Calculated properties

formula & case & functional & remark & result \\
\hline
freestanding (001)-oriented tetragonal HfO$_{2}$ (P42/nmc) thin film with a thickness of 6 cation layers & reference cell for hkl: 3.6 × 3.6 × 5.2 Å, O → NH substitutions per face: 1 per 25 Å² & r²SCAN+rVV10 & not checked against measurements; it may have no barrier to the lower form; only metastable & avg. cation Bader charge, cation layer no. 1 from surface, avg. of both faces 2.55 e; avg. cation Bader charge, cation layer no. 2 from surface, avg. of both faces 2.66 e; avg. cation Bader charge, cation layer no. 3 from surface, avg. of both faces 2.66 e \\
vacuum-separated Hf$_{0.5}$Zr$_{0.5}$O$_{2}$ (111) slab containing 5 cation planes and constructed from the non-centrosymmetric orthorhombic structure (space group Pca2_1) & polar direction c, Hf/Zr/Hf/Zr plane sequence, 1×2 slab cell, O²⁻ addition (positive face) and removal (negative face), 1 of each per 91 Å² cell & r²SCAN+rVV10 & not checked against measurements & average Bader charge per cation in cation layer 1 from the P+ surface 2.63 e; average Bader charge per cation in cation layer 2 from the P+ surface 2.66 e; average Bader charge per cation in cation layer 3 from the P+ surface 2.67 e; average Bader charge per cation in cation layer 4 from the P+ surface 2.68 e; average Bader charge per cation in cation layer 5 from the P+ surface 2.64 e \\